rVV10 gives C12H32N2Se9 (C2, #5) a conduction-band effective mass of 3.69 m_e. PBEsol+D3(BJ) gives germanium disulfide (GeS2) (I-42d, #122) (+2% biaxial strain in the (100) plane) a conduction-band effective mass of 0.61 m_e. DFT (r2SCAN) predicts that PbAg2SnS4 (I222) has a conduction-band effective mass of 0.44 m_e. MS-B86bl predicts that C8H10N2O6 (P1, #1) (at 4.5 GPa) (remark: doubtful) has a conduction-band effective mass of 3.76 m_e. DFT (LDA) gives the scandium tin tantalum oxide ScSn2TaO6 (Fm-3m, #225) a conduction-band effective mass of 0.24 m_e. GFN1-xTB (tight binding) predicts that B8P6SbAs (Amm2, #38) (-2.4% uniaxial strain along [001]) has a conduction-band effective mass of 0.50 m_e. DFT (PBEsol) gives the cesium potassium iridium oxide Cs2KIrO6 (Fm-3m, #225) a conduction-band effective mass of 1.04 m_e. rVV10 predicts that C14H12O8S4 (P-1, #2) (+1% biaxial strain in the (001) plane) (remark: doubtful) has a conduction-band effective mass of 3.17 m_e. rMS-RPBEl gives C50H56F4N4O2 (P-1, #2) a conduction-band effective mass of 1.81 m_e. AM05 predicts that NaBa2Sr2B3N6 (Fmmm, #69) has a conduction-band effective mass of 0.39 m_e. BEEF-vdW gives B6P5As (Cm, #8) (+3.38% shear strain between [001] and [010]) a conduction-band effective mass of 0.33 m_e. revTPSS predicts that the magnesium tin oxide MgSn3O4 (P4mm, #99) (at 0.5 GPa) has a conduction-band effective mass of 0.42 m_e.